| Crystal | Space group | System | Theory | Result |
|---|---|---|---|---|
| Fe3Co3Ni2 | P2/m | 1 + 1 superlattice | LAK | magnetic moment per atom 1.92 Bohr magnetons per atom |
| Mg4Ru2CuAg | P4/mmm, No. 123 | (1+1) SL | GGA-PBEsol | heat of formation 0.01 eV atom⁻¹ |